DFT results

At the r²SCAN+rVV10 level, the etch step (*GeH)(*Si)2SiF + HF(g) → (*Si)2SiF2 + *GeH2 (HF breaking the Si-Ge dimer bond) on H-terminated Si0.5Ge0.5(100)-(2×1) with one H per dimer atom (at the Si that starts bonded to F at 1.62, Si at 2.35, Si at 2.36 and Ge at 2.46 Å, whose 2.46 Å bond breaks, 1.22 nm² cell) (remark: one random arrangement of the alloy) shows a Si-F distance at the transition state (a bond that the reaction forms) of 2.06 Å, a Ge-H distance at the transition state (a bond that the reaction forms) of 2.09 Å, a fluorine–hydrogen separation in the transition state for the bond that breaks of 1.00 Å, a silicon–germanium separation in the transition state for the bond that breaks of 2.99 Å and a lower bound on the wavenumber of the unstable (imaginary) mode at the TS of 260 cm⁻¹.
At the r²SCAN+rVV10 level, the etch step (*O)SiF3 + CF4(g) → *OCF3 + SiF4(g) (CF4 breaking the last Si-O back bond; once the site has reacted with 2 HF) on low-cristobalite SiO2(101) surface with 4.9 F per 100 Å² (1.63 nm² cell) shows a Si-F distance at the transition state (a bond that the reaction forms) of 1.61 Å, a O-C distance at the transition state (a bond that the reaction forms) of 2.69 Å, a fluorine–carbon separation in the transition state for the bond that breaks of 2.53 Å and a silicon–oxygen separation in the transition state for the bond that breaks of 1.79 Å.
According to r²SCAN+rVV10, the etch step (*Si)2(*SiH)SiH + HF(g) → (*Si)2SiHF + *SiH2 (HF breaking the Si-Si dimer bond) on Si(100)-(2×1), with one H on each dimer atom (1.18 nm² cell) has a silicon-fluorine distance in the transition-state geometry, for the bond that forms of 2.06 Å, a silicon-hydrogen distance in the transition-state geometry, for the bond that forms of 2.00 Å, an interatomic F-H distance in the activated complex (bond cleaved by the reaction) of 1.03 Å, a r‡(Si-Si), bond cleaved in the reaction of 3.00 Å and an ω_imag at the TS, lower bound on its absolute value of 382 cm⁻¹.
At the r²SCAN+rVV10 level, the etch step (*N)2(*NH)SiF + HF(g) + H2O(g) → (*N)2SiF2···*NH2 + H2O(g) (HF adding across the Si-N back bond (to *NH), with H2O as the proton's relay) on OH/NH-terminated β-Si3N4(0001) (6.0 OH/nm², 6.0 NH/nm²) (1.50 nm² cell) (remark: the surface is metastable, as it has a lower form) shows a Si-F distance at the transition state (a bond that the reaction forms) of 1.75 Å, a O-H distance at the transition state (a bond that the reaction forms) of 0.99 Å, a N-H distance at the transition state (a bond that the reaction forms) of 1.48 Å, a fluorine–hydrogen separation in the transition state for the bond that breaks of 1.74 Å, an oxygen–hydrogen separation in the transition state for the bond that breaks of 1.13 Å and a lower bound on the wavenumber of the unstable (imaginary) mode at the TS of 488 cm⁻¹.